rev-vdW-DF2 run on SiO2(101) (α-cristobalite, 4.9 single silanols/nm²), band of the Si-O stretch of OH bonded to Hf and Si (mixed with the motion of the slab's own bonds; one mode per cell) at the reacting site after the step O-HfCl3* + H2O → O-HfCl2(OH)* + HCl (earlier: HfCl4 binds at O-H and loses Cl as HCl), cell area 1.6 nm² (remark: such values missed their lab check in r2SCAN+rVV10; the product may have lower forms) finished: harmonic normal-mode frequency = 812 cm⁻¹
rev-vdW-DF2//r2SCAN+rVV10 run on hydroxylated monoclinic HfO2(-111) at 2.3 terminal and 2.3 bridging OH per 100 Å², after adsorbing 0.8 HF per 100 Å², removal of one surface atom as H2O(g), 1.31 nm² surface cell (remark: not checked against measurements; an upper bound) finished: E_rem, lowest value among the sites found, any ligands sourced from the surface = 1.31 eV
B3LYP-D4/C-PCM run on aqueous cleavage of the Si-O bond of SiF3-OPO(OH)2 (a cluster model of phosphosilicate glass) by HF with H3O⁺, 3 extra explicit H2O, [preassociated etchant] = 1 M, associative mechanism (remark: this method missed its lab check) finished: Gibbs energy change at 25 °C on going from the structure at the foot of the ωB97M-V barrier to the one at its top = 22.9 kJ mol⁻¹
HSE06 + Boltzmann transport with a constant mean free path run on LiPd (P-6m2), cell and coordinates from the r²SCAN meta-GGA (remark: not checked against measurements) finished: Δρ_⊥/ρ_0 (orbital, averaged over three axes, Bλ = 100 T·nm) = 0.17 %, Δρ_⊥/ρ_0 (orbital, averaged over three axes, Bλ = 1000 T·nm) = 8.6 %, orbital magnetoresistance with field parallel to current (average of three axes, B times mean free path = 100 T nm) = 0.006 %, orbital magnetoresistance with field parallel to current (average of three axes, B times mean free path = 1000 T nm) = 0.22 %
r2SCAN ΔSCF run on o-phase Hf0.5Zr0.5O2 with W(001) top and bottom electrodes, W atom (bonded to 9 W at 2.58 to 3.44 Å and 1 Zr at 3.10 Å; in the electrode's outer plane that the polarization points away from) in a stack (remark: atoms' shifts narrowly missed their lab check; one small model of the interface) finished: BE(W 4f7/2) from the Fermi level after calibration against a single measured line = 30.67 eV, W 4f CLS vs. mean BE inside the electrode = -0.29 eV
rev-vdW-DF2 run on *Ta(CH3O)(NH) → *Ta(CH3OH)N on ε-TaN(10-11) (N-terminated) (remark: this method missed its lab check) finished: activation energy from the adsorbed reactant = 1.94 eV
r2SCAN+rVV10//rev-vdW-DF2 run on H2 on acac-precovered Ir(111) (1.9 acac/nm²), 1.61 nm² cell, acac: acetylacetonate (remark: the same calculation in rev-vdW-DF2 missed its lab check on clean surfaces; an adsorbed state may be short-lived; the clean surface's cell may differ in width) finished: adsorption energy penalty vs. the clean surface (positive = weaker binding) = -0.04 eV
rev-vdW-DF2 run on adsorbed HCl on clean Pnma NiSi(010), with b the shortest cell edge, intact molecule, surface coverage 0.89 nm^-2 (remark: not checked against measurements; the thin slab distorts; the surface is metastable, as it has a lower form; at best metastable, as a reacted form is lower in r2SCAN+rVV10) finished: ΔE_ads (negative means binding) = -0.19 eV